Crystal; Space group; Theory; Distance to the next valence band [eV]
K2CaCl4; Pbam; r²SCAN+rVV10; 0.03
triclinic C26H24Cl6Ga2P2; P-1; r²SCAN+rVV10; 0.00
orthorhombic RbHg(OCN)3; Pnma; r2SCAN; 0.00
monoclinic Rb3SmBi2Te6; C2/m; r²SCAN+rVV10; 0.03
monoclinic C14H8I2N4; P2_1/c; r²SCAN+rVV10; 0.00
tetragonal Ba8Sb5I; I-4; r²SCAN+rVV10; 0.00
cubic Cs2PbZnBr6; Fm-3m; r²SCAN+rVV10; 0.57
triclinic C9H7ClN2O2; P-1; r²SCAN+rVV10; 0.04
Li2CeMgSe4; P2/m; r2SCAN; 0.12
monoclinic HgGaAlSe2S2; C2; r²SCAN+rVV10; 0.05
K3TlTh2S6; C2/m; r²SCAN+rVV10; 0.71
thomsenolite (NaCaAlF6·H2O); -; r2SCAN; 0.00